- tetragonal HgP2 (001) surface [P43212, No. 96], 14.7 Å thin film: r²SCAN surface energy σ 0.39 J m⁻²
- tetragonal zinc aluminum selenide [I41/amd, No. 141]: GGA-PBEsol lattice parameter a 7.458 Å, lattice constant c 10.54 Å
- zinc metasilicate ilmenite, boron replacing silicon, 1 of 8 replaced: mBJ net magnetic moment of the simulation cell (spin only) 1 μ_B, largest atomic spin magnetic moment 0.255 μ_B
- monoclinic AcLi3As2 [C2/m, No. 12]: HSE B0 51 GPa
- SrGeN2 [P21/c], (001) surface, 10.5 Å film: HSE surface energy σ 1.24 J m⁻²
- CsVSSe2 [P-1], (010) surface, 13.1 Å film: r²SCAN+rVV10 IP 3.42 eV
- rhombohedral Pt3PdSe8 [R-3, No. 148]: DFT-LDA DOS near EF (about ±0.4 eV) 0.587 states/eV per atom
- tetragonal PbTl4Te3 [I4/mcm, No. 140]: r²SCAN lattice parameter a 8.959 Å, lattice constant c 13.31 Å [experiment: a = 8.84, c = 13.06 Å (tetragonal)]